First-principles data

Task: estimate the RPBE on rescaled r2SCAN geometries result for an unsupported Ø 1.18 nm nanowire with [110] axial orientation, made of osmium monosilicide (Pm-3m, no. 221) (36 atoms/cell, cell formula Os18Si18) (remark: functionals differ widely on its moments; its moments gain little, and may vanish with more k-points).
Answer: N(E_F) 0.922 states/(eV atom)

Q: What does PBEsol on rescaled r2SCAN geometries give for an unsupported Ø 0.62 nm nanowire with [100] axial orientation, made of hafnium(III) nitride (Fm-3m, no. 225) (12 atoms/cell, cell formula Hf6N6)?
A: The N(E_F) is 0.416 states/(eV atom).

Q: What does RPBE on rescaled r2SCAN geometries give for a free-standing 0.22 nm thick (110) film of Ru2Al3 (I4/mmm) (1 atomic layer)?
A: The N(E_F) is 0.653 states/(eV atom).

Q: What does r2SCAN on PBEsol geometries give for chlorine atoms randomly occupying copper lattice sites in copper (Fm-3m, no. 225) (12.0 defects per 100 lattice sites) (remark: the lattice partly rebuilt itself on relaxing; a cell changed shape, which a film might not allow)?
A: The N(E_F) is 0.25 states/(eV atom).